formula  case  method  remark  binding energy of the solute–V_Zr pair at neighbouring sites (positive = bound) [eV]  activation energy offset from zirconium self-diffusion by vacancy hopping (migration energy difference minus vacancy binding energy) [eV]
Be_Zr substitutional defect in amorphous ZrB2  avg. over sites  PBEsol on r2SCAN geometries  not checked against measurements; a learned potential made the glass; some hops differ from the host atom's; sites were chosen for an easy hop of the host's atom  0.18  -1.36